DFT results

amorphous Ga2O3, H atom (no metal; nearest O at 2.38 and 2.60 Å) with the most spin in its sphere at interstitial H (charge 0; as unbonded H; nearest metals Ga at 2.6 Å, Ga at 2.9 Å, Ga at 2.9 Å, Ga at 2.9 Å and Ga at 3.0 Å)
functional: LAK on r2SCAN geometries
remark: a learned potential made the glass; the structure isn't a minimum in HSE06; this form is never the stable one in HSE06
isotropic hyperfine constant A_iso of ¹H: 1373 MHz
¹H hyperfine coupling tensor principal component (smallest in magnitude): 1370 MHz
middle eigenvalue of the ¹H hyperfine matrix (ordered by magnitude): 1373 MHz
¹H hyperfine coupling tensor principal component (largest in magnitude): 1377 MHz

single Ru atom on Se-deficient freestanding monolayer 1T-PtSe₂, one Se atom removed from the top surface
functional: rev-vdW-DF2 on r2SCAN+rVV10 geometries
remark: the same calculation in r2SCAN+rVV10 missed its lab check; the top is a crossing of two electronic states
transition-state energy for penetration relative to the free atom: -2.66 eV
energy at the top of the pass-through path measured from the adatom state on the pristine monolayer: 0.86 eV

bare Mo(110), reaction [C5H7O2]* + Mo(PhEt)2 → [C5H7O2]Mo(PhEt)* + PhEt (Mo(PhEt)2 = bis(ethylbenzene)molybdenum) at a full inhibitor layer of acetylacetone (enol) (bound by Hacac → C5H7O2* + ½ H2; 3.3 per nm²), 1.54 nm² cell, gas at 10 Pa
functional: transition-state theory on rev-vdW-DF2//r2SCAN+rVV10
remark: not checked against measurements; from a constrained structure, not a true saddle; the true top may be higher; with estimated vibrations
Arrhenius activation energy of the surface reaction starting from the adsorbed state at 250 °C: 1.44 eV
decadic logarithm of the rate coefficient in s⁻¹ for reaction out of the adsorbed state at 250 °C: -1.4
log10 of the reaction probability at 250 °C: -18.7

oxidation of the Si–H bond in the silicon cluster model Si(SiH₃)₃–H by ClO⁻ in aqueous solution, 3 extra explicit H2O, [etchant] = 1 M, multistep oxidation pathway
functional: ωB97M-V/SMD//B3LYP-D4
remark: this method missed its lab check
Gibbs free energy barrier at 25 °C (largest rise from the reactants or any preceding minimum): 98.1 kJ/mol
common logarithm of the transition-state theory (TST) rate per bond per second in 1 molar etchant at 25 °C: -4.4
decimal logarithm of the second-order Eyring rate coefficient per bond in dm³ mol⁻¹ s⁻¹ at 25 °C and infinite dilution: -4.4

stepped (000-1) surface of 4H-SiC (bilayer step height), all other surface sites capped by H, reaction SiH2(g) + CH3* → CH2(SiH3)* (insertion in a surface bond) at a surface Si atom at a step's edge, with an H-terminated Si neighbour, 2.62 nm² supercell
functional: r2SCAN+rVV10
TS distance between the Si and C atoms that become bonded: 2.25 Å
TS distance between the Si and H atoms that become bonded: 1.50 Å
R(C-H) in the transition-state geometry, bond broken: 1.59 Å
lower bound on the imaginary vibrational wavenumber of the transition state: 1211 cm⁻¹

bare Ru(0001) surface, reaction [C4H7O]* + Hf(NEtMe)4 → NEtMe* + [C4H7O]Hf(NEtMe)3* (Hf(NEtMe)4 = tetrakis(ethylmethylamido)hafnium) at a full inhibitor layer of butanal (bound by butanal → C4H7O* + ½ H2; 3.8 per nm²), less one molecule per cell,, supercell area 1.57 nm², p_gas = 10 Pa
functional: transition-state theory on rev-vdW-DF2//r2SCAN+rVV10
remark: not checked against measurements; the product can fall back, so it assumes a further step that takes 1 s; with estimated vibrations
log10 of the net rate per site in s⁻¹ at 150 °C, ignoring competing reactions: -9.1
log10 of the net rate per site in s⁻¹ at 250 °C, ignoring competing reactions: -8.9
log10 of the net rate per site in s⁻¹ at 350 °C, ignoring competing reactions: -10.4

CH₃C(CH)CH₃ on Al-terminated Al₃Ti(110)
functional: rev-vdW-DF2
remark: this method missed its lab check
formation energy with CH₄(g) and H₂(g) as reference states: 3.04 eV

Si in place of one Pt atom 2.3 Å below the Pt(111) surface
functional: r2SCAN+rVV10 on rescaled rev-vdW-DF2 geometries
remark: the same calculation in rev-vdW-DF2 missed its lab check on pure metals
E_f(Si_Pt) with respect to solid Si and Pt: -1.61 eV
energy change on moving the impurity to this site from an equivalent site 4.6 Å below the surface: -0.17 eV

N_O defect in melt-quenched amorphous InGaZnO₄ (quench rate: 3 K/ps), n-type limit (EF at the CBM), references ½N₂ and ½O₂
functional: HSE06
remark: a learned potential made the glass; not checked against measurements, and a related check on crystals missed
formation energy standard deviation among defect sites, charge +1: 0.37 eV
formation energy standard deviation among defect sites, charge -1: 0.28 eV

TMGa/Ta(110) (clean surface), coverage 0.81 per nm², reacted: split into GaCH3 (on Ta) and 2 × CH3 (on Ta), 2 Ga-C bonds opened
functional: r2SCAN+rVV10
remark: this method missed its lab check; other products may be lower
energy of reactive adsorption from the gas phase, negative for exothermic adsorption: -4.06 eV

Si(100)-(2×1) with one F on each dimer atom and adsorbed AlCl₃, coverage 0.85 per nm², reacted: split into AlFCl2 (with F from the surface, on F) and Cl (on Si), 1 Al-Cl bond opened
functional: r2SCAN+rVV10
remark: not checked against measurements; counts from the monomer, though the vapour can be largely dimers; other products may be lower
energy of reactive adsorption from the gas phase, negative for exothermic adsorption: -1.26 eV

bare NiSi(010), in the setting Pnma, whose b is the shortest axis, O atom (bonded to N, and to Si of the surface) of intact adsorbed Co(CO)3(NO), coverage 0.89 per nm²
functional: PBEsol ΔSCF on r2SCAN+rVV10 geometries
remark: its lab check passed, but had no case like this; the thin slab distorts; the surface is metastable, as it has a lower form; partly dissociated, with a bond stretched by over 18%; a bond of the surface opens
O 1s core-level binding energy (CLBE, Fermi-level reference, aligned to one measured peak): 531.25 eV

the gas-phase dissociative electron attachment e⁻ + SiMe3(OAc) → SiMe2(OAc) + CH3⁻
functional: ωB97M-V//ωB97X-D3(BJ)
remark: not checked against measurements
Eth (thermochemical, 0 K): 3.91 eV

low-density a-SiO₂, one Cl2 molecule, at the transition state in the bottleneck of one simulation cell, within a ring of 9 Si and 9 O, centered 2.3 Å from the nearest atom of the unperturbed glass, shortest contact Cl···O 2.68 Å
functional: r2SCAN+rVV10
remark: the glass is a bond-switching model
ω_harm of the guest (highest mode, fixed host): 560 cm⁻¹
2nd highest harmonic eigenfrequency of the guest with the glass immobilised: 240 cm⁻¹
rigid-host harmonic frequency ω of guest mode 3 (in descending order of frequency): 120 cm⁻¹
4th highest harmonic normal-mode frequency of the gas species with the glass network fixed: 90 cm⁻¹
5th highest harmonic normal-mode frequency of the gas species with the glass network fixed: 90 cm⁻¹

zinc-blende GeSi, Ge-site Mg, ordered structure, -2 charge state, defect concentration 1×10²⁰ cm⁻³, electron-phonon scattering neglected
functional: HSE06 (partly with r2SCAN force constants) + T-matrix and Boltzmann transport
remark: the same calculation in r2SCAN missed its lab check on dopants that give free carriers; the change in the bonds probably reaches beyond the atoms calculated; the real, disordered material conducts heat much less well
lattice thermal conductivity at 300 K with defect scattering from the mass difference only: 94.3 W m-1 K-1
κ_lat at 300 K with the defect modeled as a pure force-constant perturbation: 52.4 W m-1 K-1

F in place of O at the 180° domain wall on (010) in polar orthorhombic (Pca21) Hf0.5Zr0.5O2, with the tetragonal pattern kept and the polar layers in register, cations ordered in planes that alternate along c, charge +1, defect at (0.25, 0.75, 0.25) of the non-polar parent's cell, 3-fold O site, one defect per 53 Å² of wall, wall moving with oxygen staying in its cation tetrahedron
functional: r2SCAN on r2SCAN+rVV10 geometries
remark: not checked against measurements
total barrier to moving the same area of domain wall with no defect present: 0.158 eV

the gas-phase dissociative ionization e⁻ + Te(iPr)Cl → Te(iPr)⁺ + Cl + 2 e⁻
functional: CCSD(T)//ωB97X-D3(BJ)
remark: not checked against measurements
Eth (thermochemical, 0 K): 10.73 eV

process CH₃C(O)OOH + SiH(OH)(CH₃)(SiH₃) → CH₃COOH + Si(OH)₂(CH₃)(SiH₃) in the aqueous phase, 1 M undissociated species in pure water, implicit solvent only
functional: PBE0-D3(BJ)/SMD//B3LYP-D4
remark: checked against only a few measurements
Gibbs free energy of reaction at 25 °C: -435.5 kJ/mol

a-HfO₂ slab with 6.7 surface OH per nm², reaction Ru(tmm)(CO)3 → Ru(tmm)(CO)2* + CO (Ru(tmm)(CO)3 = tricarbonyl(trimethylenemethane)ruthenium) at a full inhibitor layer of butanethiol (bound by BuSH + OH* → C4H9S* + H2O; 3.3 per nm²), supercell area 1.19 nm², p_gas = 10 Pa
functional: transition-state theory on optB88-vdW//r2SCAN+rVV10
remark: not checked against measurements; a structure isn't fully relaxed; from a constrained structure, not a true saddle; one patch of a glass that a learned potential made; the final products' energy is unknown; with estimated vibrations
log10 of the net rate per site in s⁻¹ at 150 °C, ignoring competing reactions: -36.1
log10 of the net rate per site in s⁻¹ at 250 °C, ignoring competing reactions: -29.3
log10 of the net rate per site in s⁻¹ at 350 °C, ignoring competing reactions: -24.6

NH₂/NH-terminated amorphous Si₃N₄ (4.3 NH₂/nm², 4.3 NH/nm²), reaction [CHO2]* + Mo(CO)6 → [CHO2]Mo(CO)5* + CO at a full inhibitor layer of HCOOH (bound by HCOOH + NH2* → CHO2* + NH3; 4.3 per nm²), supercell area 1.16 nm², p_gas = 10 Pa
functional: transition-state theory on rev-vdW-DF2//r2SCAN+rVV10
remark: not checked against measurements; an unconfirmed saddle; its edge-sharing tetrahedra may be unusually reactive; one patch of a glass that a learned potential made; the separated products may be too high; the slab has a lower form; with estimated vibrations
log10 of the net rate per site in s⁻¹ at 150 °C, ignoring competing reactions: -11.1
log10 of the net rate per site in s⁻¹ at 250 °C, ignoring competing reactions: -8.9
log10 of the net rate per site in s⁻¹ at 350 °C, ignoring competing reactions: -7.4

aqueous Si-Ge scission with OH⁻ as the etching species (Si(OH)₃-GeH₃ cluster for SiGe), 1 M etchant, 3 more waters treated explicitly, associative channel
functional: ωB97M-V/C-PCM//B3LYP-D4
remark: this method missed its lab check
Gibbs energy ΔG of the post-reactive complex relative to the reactants at infinite separation (25 °C): -100.9 kJ/mol

the gas-phase reaction [WCl5]2 → 2 WCl5
functional: CCSD(T)//PBE0-D3(BJ)
remark: not checked against measurements; a ground state's spin is unsure; spin-orbit coupling is treated only roughly
dissociation enthalpy at 298 K: 77.2 kJ/mol

INT2 for Si–O cleavage by HF in the SiO₂ cluster model Si(OSiH₃)₃-OSiH₃ in aqueous solution, 3 further explicit waters, etchant at 1 mol/L, associative path; at this point: adduct
functional: B3LYP-D4/C-PCM
Si-O bond distance (bond to the leaving group): 1.954 Å
Si–F bond distance (new bond): 1.690 Å
new bond–leaving group bond angle: 178 degrees

thermally activated (plasma-free) ALD of NbSi₂ on NbSi₂(10-12) with Si termination, half-cycles in the order Nb(CH₃)₃Cl₂, SiH₃CH₃, doses: 10 Pa for 2 s then 100 Pa for 10 s, with 5 s purges
functional: a mean-field microkinetic model on r2SCAN+rVV10//rev-vdW-DF2 (worse than guessing on published processes)
remark: this model missed its lab check; the model has no sink for the precursor's carbon, so any that stays limits growth; some by-products' volatility is assumed; saturation is unsure, as dense layers rebuild the surface; no growth of NbSi2, with solid C favoured; that may be false, as this functional puts deposition too far uphill
net areal density of Nb atoms added per cycle at 200 °C: 0.00 atoms/nm²
net areal density of Si atoms added per cycle at 200 °C: 0.00 atoms/nm²